DFT results

| crystal | space group | case | method | remark | result |
|---|---|---|---|---|---|
| InGa4As2P3 | P1, no. 1 | - | r2SCAN | doubtful: it includes the strain energy of another functional's geometry | formation energy per atom -0.46 eV/atom |
| MgFeO2 (11-20) | R-3m, no. 166 | thickness t = 5.9 Å | PBEsol | - | surface energy σ 1.72 J/m² |
| rock salt YP | - | Zr_Y center, doped with 25% zirconium | r2SCAN | - | lattice constant a 5.567 Å; average distance from the dopant site to its 6 nearest neighbors 2.784 Å; ΔV/V (per-atom volumes) -5.926 % |
| ordered GaP0.2As0.8 | R3m, no. 160 | - | r²SCAN+D3(BJ)-ATM | doubtful: it includes the strain energy of another functional's geometry | formation energy per atom -0.44 eV/atom |
| TiSSe | P3m1, no. 156 | neutral v_Ti center, 27-atom simulation cell | PBE+D3(BJ) | - | electronic DOS in a window of about ±0.4 eV centered on the Fermi energy 0.339 states/eV per atom |
| RbSmS2 | R-3m | (11-20) surface, 6.2 Å film | PBEsol | - | electronic DOS in a window of about ±0.2 eV centered on the Fermi energy 1.856 states/eV per atom; spin polarization near the Fermi level 100 %; largest atomic spin magnetic moment 5.260 Bohr magnetons |
| HfTiS4 | P2/m | sheet, 2 layers | HSE03 | - | conduction band minimum below the vacuum level 5.47 eV |
| HfZrGeSi3 | C2, no. 5 | - | PET-OMat-S (machine-learned potential) | - | atomic volume 16.9 Å^3/atom |